DFT results

Crystal  Space group  Case  lab value  Functional  Remark  Result
Ta6Ga2Ge9As  C2  (001) surface  -  RPBE  -  RPBE ΔE_ads(*H) -0.14 eV; RPBE ΔE_ads(*N) -0.61 eV; difference in energy of adsorption (H minus N) at the GGA-RPBE level 0.46 eV
NbWO4  Pbcn  (100) surface  -  r2SCAN  -  γ_surf 1.6 J/m²
Ni7Rh2O10  P-1, No. 2  -  -  r2SCAN+U  -  shear modulus of elasticity 90 GPa; modulus of elasticity in tension 233 GPa
CaPoO3  R3c, No. 161  -  -  r2SCAN  -  theoretical density 6.37 g/cm³; formation energy ΔEcp relative to the most competing phases 21 meV per atom; cohesive energy 4.54 eV/atom
Mg7TeI12  R-3, No. 148  (10-10) facet  -  r2SCAN+rVV10  -  γ_surf 0.3 J/m²
Sr5Bi3  P63/mcm, No. 193  -  -  r2SCAN  -  mean atomic volume 39 Å^3/atom
ThWCoSi2  Cccm, No. 66  (310) facet  -  r2SCAN  -  γ_surf 1.8 J/m²
Li2CdSiS4  I-42m, No. 121  -  Li2CdSiS4 (orthorhombic, Pmn21): band gap = 3.76 eV  HSE06  -  computed band-gap energy 2.4 eV
Hf4AsN4Te  P2/m, No. 10  -  -  r2SCAN, harmonic  -  lowest Γ-point optical phonon frequency (r2SCAN, negative if imaginary) 94 cm⁻¹; max. phonon frequency at q = 0 (r2SCAN, without NAC) 706 cm⁻¹; DFT (r2SCAN) frequency of the lowest-lying period-doubling lattice mode (imaginary taken as negative) 44 cm⁻¹; wavenumber of the largest imaginary mode at the r²SCAN level (written as negative, 0 if absent) 0 cm⁻¹; r²SCAN maximum phonon frequency ω_max 715 cm⁻¹; mean vibrational frequency from the r²SCAN functional 299 cm⁻¹
BaMgIr  P4/nmm, No. 129  -  -  r2SCAN+rVV10  -  shear modulus of elasticity 23 GPa; modulus of elasticity in tension 59 GPa
Cu3Mg2AsO6  C2/m  -  -  r2SCAN  -  theoretical density 5.18 g/cm³; formation energy ΔEcp relative to the most competing phases 6 meV per atom; cohesive energy 4.55 eV/atom
NaSr2Y3Ag3Te9  Pnma  (001) surface  -  r2SCAN  -  γ_surf 0.3 J/m²
TlAgCd2S4  Pmn21, No. 31  -  -  HSE06  -  computed lowest direct bandgap 1.26 eV; computed Eg (with SOC) 1.26 eV
Cs3Sc7Zr3S15  Cm  (152) surface  -  r2SCAN  may be polar  γ_surf 0.5 J/m²
FeSi5(P2O7)6  P-1, No. 2  -  -  r2SCAN  -  mean atomic volume 12 Å^3/atom
Ta4TeS7  P3m1, No. 156  -  -  r2SCAN+rVV10  -  enthalpy of formation -1.1 eV/atom
W9TeO30  P21/m  no spin  -  HSE06  -  mean atomic volume 14 Å^3/atom
NaSrB2S4  I4/mcm, No. 140  -  -  r2SCAN  -  maximum on-site magnetic moment 0.10 μB; volume magnetization μ0M 0.07 T; magnitude of the spin polarization at the Fermi level 100 %
NaCu5As2S8  Pm, No. 6  (320) facet  -  r2SCAN  may be polar  γ_surf 0.3 J/m²
Be4Si4SbAs7  P1  interstitial H  -  r2SCAN, against HSE06's band edges  -  depth of the donor charge transition level from the CBM 0.88 eV; energy of the defect's acceptor level (E_VBM = 0) 0.41 eV; ionisation energy of the defect's deepest level with respect to the closer band edge 0.41 eV; defect formation energy of interstitial hydrogen in the +1 charge state for EF at the top of the valence band 1.54 eV
ZnV2O6  P-1, No. 2  -  -  r2SCAN  -  EST (hole) 0.31 eV; single-particle level of the hole polaron measured from the VBM 1.07 eV
CsRb2VSe3S  Pnma, No. 62  -  -  r2SCAN+rVV10  -  computed band-gap energy 1.6 eV
Ba10V6O25  P-6, No. 174  (0001) facet  -  r2SCAN+rVV10  -  γ_surf 0.7 J/m²
TaNbV16N18  P-6m2, No. 187  -  -  r2SCAN  -  theoretical density 7.05 g/cm³; formation energy ΔEcp relative to the most competing phases 24 meV per atom; cohesive energy 6.19 eV/atom; electronic density of states at the Fermi level N(EF) 0.10 per eV per atom
NiZnAs  Pnma, No. 62  -  -  r2SCAN  -  enthalpy of formation -0.2 eV/atom
AlRhO3  R-3  (01-12) surface  -  r2SCAN  -  E_vac − E_VBM 5.3 eV
KTi10O2N9  R-3m, No. 166  -  -  r2SCAN  -  enthalpy of formation -2.1 eV/atom
V7Ru8Ga7  Cmmm, No. 65  (010) facet  -  r2SCAN  on (010), next to Ga  energy barrier for dissociating gaseous H2O on the surface (r²SCAN) 0.14 eV; r2SCAN H2O* dissociation barrier 0.42 eV; H2O dissociation TS energy (r2SCAN) 0.14 eV; r2SCAN energy of H2O fragments coadsorbed on neighboring sites -0.99 eV
beta-MgMoO4  -  -  -  r2SCAN+U  -  total magnetic moment per atom 0.0 μ_B/atom
BeB4ON4  R3m, No. 160  -  -  HSEsol  -  computed band-gap energy 6.8 eV
AlGeSe  R-3m, No. 166  -  -  DD-r2SCANH with spin-orbit coupling  -  energy by which the lowest direct gap exceeds the band gap with the DD-r2SCANH functional 0.35 eV
Ac3Cu4Si4  Immm, No. 71  -  -  r2SCAN  -  theoretical density 7.55 g/cm³; formation energy ΔEcp relative to the most competing phases 50 meV per atom; cohesive energy 4.59 eV/atom; electronic density of states at the Fermi level N(EF) 0.41 per eV per atom